{"compound": "MnPd6In", "space_group": "Cmmm", "method": "DFT (r2SCAN)", "magnetization M [μ_B/atom]": 0.63}